DFT results

We ran LAK on WGa$_2$ [Cmcm] and found that its N(E) within ~0.2 eV of E$_F$ is 0.222 states/eV per atom.

We ran AM05 on eta-AuSn$_4$ [Ccce] (under biaxial strain of +1.6% in the (010) plane, other dimensions fixed) and found that its N(E) within ~0.2 eV of E$_F$ is 0.459 states/eV per atom, its ΔE vs. the undeformed cell is 5.767 meV per atom and its mean in-plane stress σ$_∥$ (positive = tensile) is 2.051 GPa.

We ran SCAN on SrCo$_2$As$_2$ [I4/mmm] and found that its N(E) within ~0.2 eV of E$_F$ is 0.513 states/eV per atom, its spin polarisation in the vicinity of the Fermi level is 21.80 % and its maximum spin magnetic moment on a single atom is 0.678 μB.

We ran mBEEF on Hf$_4$Nb$_4$MgIn [Cmmm] and found that its N(E) within ~0.2 eV of E$_F$ is 0.925 states/eV per atom.

We ran rSCAN on PdSn [P6$_3$/mmc] and found that its N(E) within ~0.2 eV of E$_F$ is 0.467 states/eV per atom and its avg. Fermi velocity v$_F$ is 8.111 10⁵ m/s.

We ran DFT-HSE06 on HfZrSi [P4/nmm] and found that its N(E) within ~0.2 eV of E$_F$ is 0.509 states/eV per atom, its Hill-averaged shear modulus G$_H$ is 63.51 GPa, its E$_{Hill}$ is 163.4 GPa, its C$_{11}$ is 163.1 GPa, its C$_{12}$ is 107.2 GPa and its C$_{13}$ is 81.23 GPa.

We ran LAK on TiFeCoSi [F-43m] (-0.75% (001) biaxial strain) and found that its N(E) within ~0.2 eV of E$_F$ is 0.407 states/eV per atom, its avg. Fermi velocity v$_F$ is 2.803 10⁵ m/s, its spin polarisation in the vicinity of the Fermi level is 98.09 %, its maximum spin magnetic moment on a single atom is 0.864 μB, its ΔE vs. the undeformed cell is 1.191 meV per atom and its mean in-plane stress σ$_∥$ (positive = tensile) is -2.121 GPa.

When InGaAsSb [P4mm] is calculated with HISS+SOC, the N(E) within ~0.2 eV of E$_F$ is 0.284 states/eV per atom and the avg. Fermi velocity v$_F$ is 9.651 10⁵ m/s.

We ran DFT (LDA) on CrB-type YSi and found that its N(E) within ~0.2 eV of E$_F$ is 0.533 states/eV per atom and its avg. Fermi velocity v$_F$ is 4.289 10⁵ m/s.

When Ta$_2$Al$_3$In [Fmmm] is calculated with DFT-PBEsol, the N(E) within ~0.2 eV of E$_F$ is 0.625 states/eV per atom, the Hill-averaged shear modulus G$_H$ is 35.92 GPa, the E$_{Hill}$ is 96.07 GPa, the ν (Hill average) is 0.337, the speed of sound (longitudinal, polycrystalline) is 4.543 km/s and the polycrystalline transverse sound velocity is 2.251 km/s.

We ran DFT-r2SCAN on Sc$_2$C [P-3m1] (-1% (0001) biaxial strain) and found that its N(E) within ~0.2 eV of E$_F$ is 0.745 states/eV per atom, its avg. Fermi velocity v$_F$ is 2.236 10⁵ m/s, its ΔE vs. the undeformed cell is 2.850 meV per atom and its mean in-plane stress σ$_∥$ (positive = tensile) is -2.631 GPa.

When W$_2$O$_2$IBr$_3$ [P1] is calculated with rVV10 (remark: doubtful: it relaxed to a cell whose proportions differ from the given one's by over 8%), the N(E) within ~0.2 eV of E$_F$ is 0.302 states/eV per atom.

When ZrPd$_2$ [Fddd] is calculated with BEEF-vdW, the N(E) within ~0.2 eV of E$_F$ is 0.424 states/eV per atom.

We ran vdW-DF-C09 on Ni$_2$Co$_3$Pd [P-6m2] (-0.5% (11-20) biaxial strain) and found that its N(E) within ~0.2 eV of E$_F$ is 1.075 states/eV per atom, its spin polarisation in the vicinity of the Fermi level is -70.15 % and its maximum spin magnetic moment on a single atom is 1.749 μB.

We ran optB88-vdW on SrYSi4 [I-4m2] and found that its N(E) within ~0.2 eV of E$_F$ is 0.305 states/eV per atom.

When TiVMoPt [F-43m] is calculated with DFT-HSE06, the N(E) within ~0.2 eV of E$_F$ is 0.828 states/eV per atom and the avg. Fermi velocity v$_F$ is 3.064 10⁵ m/s.